Simulation summary

B2GP-PLYP-D3(BJ)//ωB97X-D3(BJ) run on gas-phase ion-pair formation e⁻ + MnCp(C2H4)(CO)2 → Mn(C2H4)(CO)2⁺ + Cp⁻ + e⁻ (remark: not checked against measurements; the double hybrid and the other functionals disagree) finished: E_th (thermochemical, 0 K) = 9.66 eV
CCSD(T)//ωB97X-D3(BJ) run on gas-phase dissociative ionization e⁻ + GeMe2(OMe)2 → GeMe(OMe)2⁺ + CH3 + 2 e⁻ (remark: not checked against measurements) finished: E_th (thermochemical, 0 K) = 10.05 eV
CCSD(T)//ωB97X-D3(BJ) run on the gas-phase dissociative ionization e⁻ + MoO2Cl2(OH2) → MoOCl2(OH2)⁺ + O + 2 e⁻ (remark: not checked against measurements; some of this molecule's thresholds have a large triples correction) finished: E_th (thermochemical, 0 K) = 13.78 eV
r²SCAN-D4//ωB97X-D3(BJ) run on gas-phase ion-pair formation e⁻ + SiF2(SMe) → SiF2⁻ + SMe⁺ (rearranged) + e⁻ (remark: not checked against measurements) finished: E_th (thermochemical, 0 K) = 9.40 eV
CCSD(T)//ωB97X-D3(BJ) run on gas-phase dissociative electron attachment e⁻ + SnMe2(CF3) → SnMe2⁻ + CF3 (remark: not checked against measurements) finished: E_th (thermochemical, 0 K) = 0.95 eV
CCSD(T)//ωB97X-D3(BJ) run on gas-phase dissociative ionization e⁻ + WO2H(OiPr) → WO2(OiPr)⁺ + H + 2 e⁻ (remark: not checked against measurements; some of this molecule's thresholds have a large triples correction) finished: E_th (thermochemical, 0 K) = 11.92 eV
r²SCAN-D4//ωB97X-D3(BJ) run on gas-phase electron-impact dissociative ionization BH2(NiPr2) + e⁻ → NiPr2⁺ (rearranged) + BH2 + 2e⁻ (remark: not checked against measurements) finished: E_th (thermochemical, 0 K) = 9.97 eV
CCSD(T)//ωB97X-D3(BJ) run on the gas-phase ion-pair formation e⁻ + Sn(O2CH)2 → Sn(O2CH)⁺ + O2CH⁻ + e⁻ (remark: not checked against measurements) finished: E_th (thermochemical, 0 K) = 7.72 eV
PBE0-D3(BJ)//ωB97X-D3(BJ) run on gas-phase dissociative ionization e⁻ + MnCp(CO)(CNMe) → MnCp(CO) + CNMe⁺ + 2 e⁻, CNMe: methyl isocyanide (remark: not checked against measurements; a ground state's spin is unsure) finished: E_th (thermochemical, 0 K) = 12.33 eV
PBE0-D3(BJ)//ωB97X-D3(BJ) run on gas-phase dissociative ionization e⁻ + MnCp(CO)2(NCMe) → Mn(CO)2(NCMe)⁺ (rearranged) + Cp + 2 e⁻, NCMe: acetonitrile (remark: not checked against measurements; the double hybrid and the other functionals disagree) finished: E_th (thermochemical, 0 K) = 9.11 eV
PBE0-D3(BJ)//ωB97X-D3(BJ) run on the gas-phase dissociative ionization e⁻ + AsH2(NiPr2) → AsH(NiPr2)⁺ + H + 2 e⁻ (remark: not checked against measurements) finished: E_th (thermochemical, 0 K) = 9.13 eV
CCSD(T)//ωB97X-D3(BJ) run on gas-phase DEA pathway of WF4(NH2) with WF4⁻ as the ionic fragment and NH2 as the neutral fragment (remark: not checked against measurements) finished: E_th (thermochemical, 0 K) = 1.49 eV